Calculated properties

formula, symmetry, functional, calculated electronic band gap [eV], experimental value
boron trioxide (B2O3), Cc, GW (G0W0 from r²SCAN), 10.25, B2O3 (amorphous): optical gap = 7.2 eV
Pb2HfO4, Pbam, r²SCAN+rVV10, 2.46, -
InMo(BO3)2, C2/c, HSE06 hybrid DFT, 3.23, -
β-molybdenum disilicide, P6222, HSE06 hybrid DFT, 0.54, -